| Crystal | Symmetry | Method | ΔE (α-NaFeO2 type − this phase) [meV/atom] |
|---|---|---|---|
| Ga2GeS | I-42d | DFT (r2SCAN) | 295 |